First-principles data

Q: What does VASP (PBE+U) give for Ag(100)|MgO|NiO at +0.25% strain?
A: The surface work function is 3.71 eV, the ordering energy is 46.1 meV and the ideal work of separation is 0.360 J/m2.

Q: What does RPBE give for trigonal Rh2InSn2 (0001) in P-3m1?
A: The energy of carbon adsorption with the revised Perdew–Burke–Ernzerhof (RPBE) functional is 3.91 eV, the CH3 adsorption energy (RPBE) is 0.96 eV and the DFT-RPBE adsorption energy of atomic carbon minus that of CH3 is 2.95 eV.

Task: estimate the r2SCAN meta-GGA result for orthorhombic NaNb2O4 (0 1 0) in Pmm2.
Answer: γ_surf 0.61 J/m2

Task: estimate the G0W0@r2SCAN result for triclinic Rb4TiO4 in P-1 (start: r²SCAN).
Answer: minimum over k of E_c(k) − E_v(k) in r2SCAN-based G0W0 5.14 eV and minimum direct gap minus fundamental gap from G0W0 on top of r2SCAN 0.09 eV

Task: estimate the r2SCAN meta-GGA result for triclinic LiSnP3O9 in P-1.
Answer: clamped-ion permittivity ε_∞ computed with the r2SCAN functional 2.92

Task: estimate the r2SCAN meta-GGA result for hexagonal Ca2CuGaC6 in P-6m2.
Answer: atomic volume 13.7 Å³ per atom

Q: What does HSE06 with charged-cell correction give for WSe2 with 5% WS2, doped with 10^20.61 cm⁻³ Ta, grown at 1100 °C with anion share 0.8?
A: The acceptor ionization energy is 0.153 eV.

Task: estimate the VASP (PBEsol with hybrid band edges) result for GaSb:Zn (20% GaAs, [Zn] = 10^15.3 cm⁻³, growth temperature 550 °C, anion share 0.42).
Answer: log10 of the hole concentration in cm⁻³ 17.20, acceptor ionization energy 0.0130 eV and dopant chemical potential relative to saturation -1.22 eV

Task: estimate the r2SCAN meta-GGA result for orthorhombic FeAlB (0 1 0) in Cmcm (remark: on (010), nearest to Al).
Answer: H2 dissociation barrier starting from the gas-phase molecule at the r2SCAN level 0.50 eV, transition-state energy E_TS for dissociative adsorption of H2 (r²SCAN) 0.50 eV and r²SCAN co-adsorption energy of adjacent H2 fragments -0.79 eV

Q: What does HSE06 defect levels and relaxation energies in a Poisson and trap-rate device model give for neighboring N–Nb pair with N in fourfold coordination in 5 nm of HfO2 atop 3 nm of SiO2?
A: The memory window is 3.17 V, the log10 of the retention time in seconds is 3.73 and the log₁₀(t_erase/s) is -3.83.

Q: What does r2SCAN meta-GGA give for tetragonal SrAl2 in P4/nmm?
A: The magnetic moment per atom is 0.00 Bohr magnetons per atom.

Q: What does GGA-PBE give for cubic ThUGa6 in Fm-3m?
A: The formation energy is -0.35 eV per atom.

Q: What does r2SCAN meta-GGA give for rhombohedral TlIF6 in R-3?
A: The m_h* along the heaviest direction is 5.02 m_0, the energy separation between the highest and second-highest valence bands at the VBM k-point is 2.33 eV, the minimum CB to CB+1 separation ΔE_min around the CBM is 0.28 eV and the minimum splitting between the top two valence bands near the VBM is 1.80 eV.

Q: What does BEEF-vdW give for rhombohedral SrTbAl4 in R-3m?
A: The formation energy is -0.39 eV per atom.

Task: estimate the rev-vdW-DF2 result for Li3O(OH) in Ima2.
Answer: magnetic moment per atom 0.00 Bohr magnetons per atom

Task: estimate the the learned potential PET-MAD (on structures that it relaxed and DFT didn't) result for Mg2PtO4 in Imma (ion: Mg, by: vacancy).
Answer: MLIP energy barrier for magnesium migration via the vacancy mechanism 0.53 eV and activation energy for magnesium migration in all three dimensions by the vacancy mechanism, from a machine-learned interatomic potential 1.90 eV